DFT results

fluorinated β-Ga2O3(010), with 11.6 F per nm², reaction Ga(OH)* + 2 F* → Ga vacancy + GaF2(OH)(g) at a top Ga atom (originally bonded to 3 F and 2 O), 1.37 nm² cell / ωB97M-V//r2SCAN+rVV10 (remark: not checked against measurements; the surface is metastable, as it has a lower form) / desorption energy of the etch product 5.17 eV
titanium trialuminide (#139), Pt-for-Ti substitution, rich limits set by the pure elements or spontaneous vacancies, ignoring other compounds / RPBE on r2SCAN geometries (remark: not checked against measurements) / solution energy (Ti-rich, Pt from bulk Pt) 0.09 eV / solution energy (Al-rich, Pt from bulk Pt) -1.46 eV
gas-phase dissociation TiEtCl → TiCl + C2H5 / B2GP-PLYP-D3(BJ)//ωB97X-D3(BJ) (remark: not checked against measurements) / bond dissociation energy at 0 K 2.53 eV
the reaction C2H5* → C2H4* + H* on W(110) / rev-vdW-DF2 (remark: not checked against measurements) / reaction energy (each species adsorbed separately) -0.65 eV
aqueous half-reaction [Cu(C3H3NS)(H2O)5]²⁺ + e⁻ ⇌ [Cu(C3H3NS)(H2O)3]⁺ + 2 H2O, ligand, in any protonation state: thiazole / PBE0-D3(BJ)/SMD//B3LYP-D4 with 12 explicit outer waters (remark: the method's mean absolute error on like measurements is 0.19 V) / standard reduction potential vs SHE 0.49 V
In3S4 (#227), r2SCAN structure / r2SCAN + SOC + Boltzmann transport with a constant mean free path (remark: the same calculation in r2SCAN missed its lab check) / ordinary weak-field Hall coefficient at 295 K (negative if electron-like) -8.96 ×10⁻¹⁰ m³/C
diamond cubic silicon, Si vacancy, in its lowest form at each charge / r2SCAN meta-GGA (remark: the spin is unsure) / lowest principal value of the elastic dipole (positive if it expands the crystal) (charge 0) -18.7 eV / middle principal value of the elastic dipole (positive if it expands the crystal) (charge 0) -18.7 eV / highest principal value of the elastic dipole (positive if it expands the crystal) (charge 0) 0.6 eV
α-quartz silicon dioxide (#154), F-vacancy pair (F_O–v_O), charge 0, spin 1/2, about C1 symmetry, nucleus: F with 1 Si at 1.59 Å, part of the defect, 2.83 Å from the atom with the most spin / PBEsol on HSE06 geometries / net spin on the atom (in its Voronoi cell) 0.013 electrons
Au + Au system (two neutral atoms in free space), lowest electronic state found, head-on collision, by centre-of-mass energy / scalar-relativistic PBE0 (remark: not checked against measurements) / distance of closest approach (at 1000 eV) 0.792 Å / distance of closest approach (at 3000 eV) 0.596 Å
single O2 molecule in an interstitial position in amorphous 3:1 In-Ga oxide, at a site beside a void where it rests at charge 0 as a triplet O2 molecule, with O bonded to In at 2.64 Å, and O bonded to In at 2.51 Å, In at 2.51 Å / r2SCAN meta-GGA (remark: a learned potential made the glass; not checked against measurements, and a related check on crystals missed; one site in one model; includes a lasting rearrangement of the glass) / transition level below conduction band (0/-2) 0.59 eV / transition level below conduction band (0/-1) 0.95 eV / transition level below conduction band (-1/-2) 0.23 eV
gaseous SnMe3(OMe) / PBE0-D3(BJ) / dipole moment 2.01 D / HOMO energy -7.00 eV / computed HOMO-LUMO gap 6.55 eV / zero-point energy 391.0 kJ/mol / standard entropy at 298 K 450 J/(mol K) / harmonic wavenumber of the strongest infrared band 1125 cm-1
bare Mo(110) slab, C atom (bonded to 3 H and N; one of 4 alike) of intact adsorbed SiMe2(NMe2)2, coverage 0.89 per nm² / PBEsol ΔSCF on r2SCAN+rVV10 geometries (remark: its lab check passed, but had no case like this; at best metastable, as a reacted form is lower) / core-level C 1s binding energy (from the Fermi level, calibrated to one measured line) 285.92 eV
Ru(0001) (clean surface), reaction Ru(tmm)(CO)3 → C7H5O3Ru* + H* (by C-H scission; Ru(tmm)(CO)3 = tricarbonyl(trimethylenemethane)ruthenium) at a full inhibitor layer of thiophene (bound by thiophene → C4H4S*; 2.5 per nm²), 1.57 nm² cell / r2SCAN+rVV10 (remark: not checked against measurements) / transition-state energy (relative to the separated reactants) 0.32 eV / activation barrier (from the adsorbed state) 1.18 eV / shift of the transition-state energy by the inhibitor (inhibited less uninhibited surface, each at its best site) 3.95 eV / reaction energy (from the separated reactants to the adsorbed products) -0.14 eV
gaseous RuH2(CO)4⁻, doublet, anion of: tetracarbonyldihydridoruthenium / ωB97X-D3(BJ) / Hirshfeld charge on the Ru atom 0.12 e / least positive Hirshfeld charge on one H atom -0.13 e / most positive Hirshfeld charge on one H atom -0.12 e / least positive Hirshfeld charge on one carbonyl ligand -0.40 e / most positive Hirshfeld charge on one carbonyl ligand -0.15 e / Hirshfeld spin population on the Ru atom 0.20
low-density non-crystalline InGaZnO4 (mass density 4.75 g/cm³), O atom (bonded to 1 In, 2 Ga and 1 Zn; 2.86 Å from the defect) at interstitial H (charge -1; as H on metal; nearest metals Ga at 1.6 Å, Ga at 3.3 Å, Zn at 3.5 Å, Zn at 3.5 Å and Ga at 3.6 Å) / LAK on r2SCAN geometries (remark: such values missed their lab check; a learned potential made the glass; usually not the lowest form at this charge; includes a lasting rearrangement of the glass) / quadrupole coupling C_Q of ¹⁷O 2.21 MHz
amorphous silicon nitride with 20 at.% incorporated H (SiN:H, simulated as Si44N62H26), reaction Si-H + HBr → Si-Br + H2 of one molecule with one Si-H bond, at one 1.48 Å bond picked as typical, with the attacked Si bonded to 1 H and 3 N, and the leaving H to 1 Si / rev-vdW-DF2 on r2SCAN+rVV10 geometries (remark: barely checked against measurements; the glass is a bond-switching model; probably about 0.2 eV too low, to judge by coupled cluster on molecules) / transition-state energy (relative to the free gas and the empty glass) 1.68 eV / activation barrier (from the molecule's lowest state beside the bond) 1.24 eV
hexagonal boron nitride, As interstitial / G₀W₀@r2SCAN + r2SCAN+rVV10 relaxation energies (remark: a lower state may be missing; a charge may not be stable; an unsure finite-size correction; the host's gap may be too narrow; not converged with the cell's size; not checked against measurements) / transition level above valence band (+3/+2) 0.38 eV
wurtzite aluminum nitride, Zr-for-Al substitution, charge +1, no free-carrier scattering, 1e20 defects/cm³, 300 K, relaxation-time approximation / r2SCAN + T-matrix and Boltzmann transport (remark: this method missed its lab check on dopants that give free carriers; the defect's scattering is probably a little low) / phonon frequency (below which 50% of the heat is carried) 5.0 THz / phonon mean free path (below which 50% of the heat is carried) 100 nm
single V atom on freestanding 1H-phase TaS2 monolayer with two S vacancies on opposite faces at nearest sites, at the transition state for passing through / rev-vdW-DF2 / deformation energy of the sheet 1.97 eV
splitting of the silicon model compound SiH2(OH)-Si(SiH3)3 at the Si-Si bond by the HF2⁻ anion in water, 3 further explicit waters, etchant at 1 mol/L, associative path / r2SCAN-D4/SMD//B3LYP-D4 (remark: this method missed its lab check; the change with temperature is unreliable) / log10 of the Eyring rate per bond in s⁻¹ (80 °C, 1 mol/L of etchant) 5.0
monoclinic (P21/c) ZrO2 with Gd on 3.12% of the cation sites, Sc on 3.12% of the cation sites and compensating vacancies on 1.56% of the O sites, stress-free, one quasi-random Zr30GdScO63 cell / r2SCAN+rVV10 / mean Bader charge of Gd 2.20 e / mean Bader charge of Zr 2.68 e / mean Bader charge of Sc 2.09 e / mean Bader charge of O -1.34 e
single Cr atom on freestanding 1T-ZrS2 monolayer with two S vacancies at nearest sites on opposite faces, where it lands, in a periodic sheet of 46 atoms / HSE06+rVV10 on r2SCAN+rVV10 geometries (remark: the spin state depends on the k-mesh) / highest filled level relative to the vacuum (on the atom's side) -5.12 eV / lowest empty level relative to the vacuum (on the atom's side) -4.78 eV
cleavage of the MgBr–Cl bond in gas-phase MgClBr / B2GP-PLYP-D3(BJ)//ωB97X-D3(BJ) (remark: not checked against measurements) / bond dissociation energy at 0 K 4.62 eV
barium-doped Hf0.5Zr0.5O2, antipolar orthorhombic phase (Pbca), 9.38% of cation sites doped, 4.69% of oxygen sites vacant as compensation, stress-free, one quasi-random Zr15Hf14Ba3O61 cell / r2SCAN meta-GGA (remark: not checked against measurements) / shortest edge of the pseudocubic cell 5.090 Å / middle edge of the pseudocubic cell 5.164 Å / longest edge of the pseudocubic cell 5.299 Å
wurtzite CdSe (P63mc), Sn on Cd's site / HSE06 hybrid DFT / distance from the Sn atom to its nearest neighbour, Se (charge +1) 2.68 Å / displacement of the Sn atom from the lattice site (charge +1) 0.02 Å
fcc Cu Σ5 (001) twist grain boundary containing Zn, substituting on the most compressed Cu site, one solute atom per 0.64 nm² / r2SCAN meta-GGA (remark: this method missed its lab check) / segregation energy from a substitutional site in bulk Cu (negative if bound) 0.02 eV
ordered Hf0.5Zr0.5O2 (#7), Ga-for-Hf substitution, polar orthorhombic phase, Hf and Zr in alternate (001) planes, charge 0, spin 1/2, about C1 symmetry, nucleus: Hf with 7 O at 2.03 to 2.28 Å, 4.7 Å from the atom with the most spin / DD-PBE0 on HSE06 geometries (remark: a lower, rearranged state exists; the isotropic part lacks core polarization) / isotropic ¹⁷⁷Hf hyperfine coupling a 2.58 MHz / axial ¹⁷⁷Hf hyperfine coupling b (A∥ = a + 2b) 0.92 MHz
clean (001) face of TiSi2 in the C54 structure, C atom (bonded to H, 2 C and Ru, and to Ti of the surface; C-C 1.49 Å, C-Ru 2.23 Å, C-surface Ti 2.39 Å) of intact adsorbed RuCp2, coverage 0.64 per nm² / RPBE ΔSCF on r2SCAN+rVV10 geometries (remark: its lab check passed, but had no case like this; the thin slab distorts; the surface is metastable, as it has a lower form; partly dissociated, with a bond stretched by over 18%) / core-level C 1s binding energy (from the Fermi level, calibrated to one measured line) 284.44 eV
pseudomorphic Pd on bare ZrN(100) / DFT (PBEsol) (remark: the same calculation in r2SCAN+rVV10 missed its lab check on wetting) / energy per atom to add monolayer 1 from the unstrained bulk metal (negative if it wets) 0.59 eV / energy per atom to add monolayer 2 from the unstrained bulk metal -0.05 eV / energy per atom to add monolayer 3 from the unstrained bulk metal -0.02 eV / change in surface energy from the first monolayer, against the bulk metal 0.90 J/m² / binding energy per atom of the first monolayer against free atoms (positive if bound) 3.86 eV
amorphous In-Ga-Zn oxide (In:Ga:Zn = 2:2:1), O atom (bonded to 3 Ga; 3.47 Å from the defect) at interstitial H (charge -1; as a hydroxyl; nearest metals Ga at 2.7 Å, In at 2.7 Å, In at 2.8 Å, In at 2.9 Å and In at 3.1 Å) / r2SCAN meta-GGA (remark: not checked against measurements; a learned potential made the glass; metals trap two of the electrons, and in HSE06 such forms are almost never as stable as charge +1; without the cell's charged background, about 0.2 eV higher per unit of positive charge; with the core hole its sign may differ) / initial-state O 1s binding-energy shift (relative to its element's mean in the defect-free film) 0.13 eV / initial-state O 1s binding-energy shift (relative to the same atom without the defect) 0.13 eV
gas-phase dissociative electron attachment e⁻ + IrCp(CO)(NMe3) → Ir(CO)(NMe3) + Cp⁻ / r2SCAN-D4//ωB97X-D3(BJ) (remark: not checked against measurements) / thermochemical threshold energy at 0 K 1.19 eV
Cl substituting for Al at the coincidence interface of Al3Sc(111) with two sheets of graphene, substituting on the most open Al site, one solute atom per 0.87 nm², matched at 3:16 surface cells, rotated by 30°, graphene strained by 1.8% and 1.8% / r2SCAN+rVV10 (remark: not checked against measurements; an idealized interface, with no sites tried inside the graphene; the solute relaxes over 1 Å off that site) / segregation energy from a substitutional site in bulk Al3Sc (negative if bound) -2.58 eV